Computed values

Formula & Case & Method & Remark & Result \\
\hline
the reaction N2H4* + O* → NH2NH* + OH* on Mo(110) precovered with 6.2 O per nm² & 1.12 nm² cell & harmonic transition-state theory on r²SCAN+rVV10//rev-vdW-DF2 & the same calculation in rev-vdW-DF2 missed its lab check on clean surfaces' barriers & log10 of the forward rate constant in s⁻¹ (200 °C, per site at unit coverages) 5.3; log10 of the forward rate constant in s⁻¹ (300 °C, per site at unit coverages) 6.6; log10 of the forward rate constant in s⁻¹ (400 °C, per site at unit coverages) 7.5; log10 of the backward rate constant in s⁻¹ (300 °C, per site at unit coverages) 1.3 \\
CCC(C)CCHC(C)O(a) → CCC(C)CCHCO(a) + C(a) on the ruthenium (10-11) surface & - & harmonic transition-state theory on r²SCAN+rVV10//rev-vdW-DF2 & the same calculation in rev-vdW-DF2 missed its lab check on barriers & log10 of the forward rate constant in s⁻¹ (200 °C) 4.3; log10 of the forward rate constant in s⁻¹ (300 °C) 5.9; log10 of the forward rate constant in s⁻¹ (400 °C) 7.0; log10 of the backward rate constant in s⁻¹ (300 °C, per site at unit coverages) -0.9 \\
the reaction Ir(CH2CHCH2)(CO)3* → Ir(CO)3* + CH2CHCH2* on Ir(111) & - & harmonic transition-state theory on RPBE//rev-vdW-DF2 & a bond is so stretched that an adsorbate may be little more than its pieces; a ligand is bound by another atom than usual; it probably has a faster way to split & log10 of the forward rate constant in s⁻¹ (200 °C) 2.4; log10 of the forward rate constant in s⁻¹ (300 °C) 4.1; log10 of the forward rate constant in s⁻¹ (400 °C) 5.2 \\
Rh(acac)3* → Rh(acac)2* + acac* on H-precovered Rh(111) (7.6 H/nm²) & 1.57 nm² cell, acac: acetylacetonate & harmonic transition-state theory on r²SCAN+rVV10//rev-vdW-DF2 & the same calculation in rev-vdW-DF2 missed its lab check on clean surfaces' barriers; the energy of spin polarization is rev-vdW-DF2's; no saddle, and the path may rise further; the slab's lower magnetic state isn't used; may be too fast, as any rise to the separated fragments isn't counted & log10 of the forward rate constant in s⁻¹ (200 °C) -2.1; log10 of the forward rate constant in s⁻¹ (300 °C) 0.6; log10 of the forward rate constant in s⁻¹ (400 °C) 2.5 \\